When Ge₅Si (#164) is calculated with DFT (PBEsol), the volume is 22 Å³ per atom. When AlCo₄Si₄ (#123) is calculated with DFT (PBE), the volume is 12 Å³ per atom. When BiGa₂Cl (#187) is calculated with rev-vdW-DF2, the volume is 29 Å³ per atom. When GdAuGe3 (Cmmm) is calculated with PBE+U, the volume is 22 Å³ per atom. When VTi₃O₈ (#12) (+1.5% biaxial strain in the (100) plane) is calculated with DFT (PBEsol), the volume is 10 Å³ per atom. When ZrAl₂O₅ (#63) (+3% biaxial strain in the (001) plane) is calculated with DFT (PBEsol), the volume is 11 Å³ per atom. When TiSiO4 (F-43m) is calculated with MACE-MPA-0 (machine-learned potential), the volume is 21 Å³ per atom. When SnSi5 (P21/m) is calculated with GFN1-xTB (tight binding), the volume is 23 Å³ per atom.